Q: What does r²SCAN on HSE06 geometries give for interstitial Ni in wurtzite GaN (space group P63mc) (charge +1, spin 1/2, about Cs symmetry, nucleus: Ni with 3 N at 1.92 to 1.98 Å and 6 Ga at 2.31 to 2.46 Å, part of the defect and with the most spin) (remark: transition-metal guests' couplings missed their lab check; the orbital term is left out, and may be large)?
A: The axial ⁶¹Ni hyperfine coupling b (A∥ = a + 2b) is 73.0 MHz.

Task: estimate the DD-PBE0 on HSE06 geometries result for Ni_Hf in monoclinic HfO2 (space group P21/c) (charge 0, spin 1, about C1 symmetry, nucleus: Ni with 6 O at 1.86 to 2.18 Å, part of the defect and with the most spin) (remark: transition-metal guests' couplings missed their lab check; the ground state is unsure; the orbital term is left out, and may be large).
Answer: axial ⁶¹Ni hyperfine coupling b (A∥ = a + 2b) -34.3 MHz

Task: estimate the PBEsol on HSE06 geometries result for Ni_i in 4H-SiC (space group P63mc) (4H polytype, charge +2, spin 1, about C3v symmetry, nucleus: Ni with 6 C at 2.08 to 2.26 Å and 6 Si at 2.15 to 2.56 Å, part of the defect and with the most spin) (remark: transition-metal guests' couplings missed their lab check; the orbital term is left out, and may be large).
Answer: axial ⁶¹Ni hyperfine coupling b (A∥ = a + 2b) 0.94 MHz